Calculated properties

We ran HSE06+D3 on NO3Br (P212121) (remark: with a line 80% as strong at 245 cm⁻¹) and found that its wavenumber of the strongest Raman band above 50 cm⁻¹ at the HSE06 level is 365 cm⁻¹.